Computed values

- BAlSbAs (space group No. 1), neutral Al vacancy defect (site 3 of 4), 48-atom supercell, referenced to the pure elements: PBEsol formation energy 1.48 eV
- AsPTe3, neutral Te-on-P antisite in a sheet, 30-atom cell, from the pure elements: r²SCAN (remark: doubtful: it includes the strain energy of another functional's geometry) formation energy 0.49 eV
- TaMoSe4 (space group P-6m2), neutral Mo vacancy, 24-atom cell, from the pure elements: PBE+D3(BJ) formation energy 5.25 eV
- rutile titania, neutral H interstitial, Ti-rich environment, 24 atoms per supercell: LDA formation energy -0.16 eV
- HfZr2TiO8 (space group No. 35), neutral H interstitial, 24-atom supercell, referenced to the pure elements: PBEsol formation energy 0.82 eV
- Ba3ZrTi2O9 (space group No. 38), neutral Ba vacancy defect (site 1 of 2), 30-atom supercell, referenced to the pure elements: PET-OMat-S (machine-learned potential) formation energy 8.34 eV
- LiGaSSe (space group P3m1), neutral Ga interstitial, 36-atom cell, from the pure elements: PBE (remark: doubtful) formation energy 1.48 eV
- LuBa2Cu3O6 (space group No. 123), neutral O vacancy defect (5-fold site), 48-atom supercell, referenced to the pure elements: r2SCAN+rVV10 (remark: doubtful: it includes the strain energy of another functional's geometry) formation energy 4.61 eV
- ScNbB2 (space group No. 31), neutral Sc vacancy defect, 32-atom supercell, referenced to the pure elements: r²SCAN formation energy 3.96 eV
- GaAl2N3 (space group No. 8), neutral N vacancy defect (site 2 of 6), 36-atom supercell, referenced to the pure elements: LDA (remark: doubtful: it includes the strain energy of another functional's geometry) formation energy 7.06 eV
- GeCSi10 (space group No. 1), neutral Si vacancy defect (site 9 of 10), 36-atom supercell, referenced to the pure elements: LDA (remark: doubtful: it includes the strain energy of another functional's geometry) formation energy 3.29 eV
- HfTaN2 (space group No. 187), neutral N vacancy defect, 36-atom supercell, referenced to the pure elements: PBE formation energy 2.89 eV
- titanium(IV) sulfide (space group No. 164), neutral Ti vacancy defect, S-rich environment, 27 atoms per supercell: PBE+D3(BJ) formation energy 3.08 eV
- C11b NbSi2 (space group I4/mmm), neutral Si vacancy, 27-atom cell, Si-rich: PBE (remark: doubtful: it includes the strain energy of another functional's geometry) formation energy 2.65 eV
- ordered HfS1.5Se0.5 (space group No. 156), neutral Se vacancy defect, 24-atom supercell, referenced to the pure elements: PBE (remark: doubtful: it includes the strain energy of another functional's geometry) formation energy 3.56 eV
- ordered AlP0.5As0.5 (space group No. 156), neutral As vacancy defect, 36-atom supercell, referenced to the pure elements: PBE formation energy 3.88 eV
- GeBiSb3Te7 (space group P3m1), neutral Te vacancy (site 3 of 7), 36-atom cell, from the pure elements: PET-OMat-S (machine-learned potential) (remark: doubtful: it includes the strain energy of another functional's geometry) formation energy 1.15 eV
- YRu2Si2 (space group No. 139), neutral Si vacancy defect, 25-atom supercell, referenced to the pure elements: PBEsol formation energy 4.78 eV
- HP3-silicon(IV) sulfide, neutral Si vacancy defect, Si-rich environment, 24 atoms per supercell: PBE formation energy 4.61 eV
- TiMo3N4 (space group No. 187), neutral Mo vacancy defect (site 1 of 2), (0001) biaxial strain ε = +1.5%, 32-atom cell, relative to the pure elements: MACE-MPA-0 (machine-learned potential) formation energy 1.01 eV
- Hf3NbC4 (space group R-3m), neutral Nb-on-Hf antisite (site 1 of 2), 32-atom cell, from the pure elements: PBE formation energy 0.73 eV
- Pt2SSe2Te (space group No. 156), neutral S on the Se site (site 1 of 2), 24-atom supercell, referenced to the pure elements: PBE+D3(BJ) formation energy 0.00 eV
- BAl3P2As2 (space group P3m1), neutral As vacancy (next to 1 Al and 3 B), 32-atom cell, from the pure elements: r²SCAN formation energy 2.21 eV
- TaNb2N3 (space group No. 187), neutral O interstitial, (0001) biaxial strain ε = +1.5%, 24-atom cell, relative to the pure elements: PBEsol formation energy 0.10 eV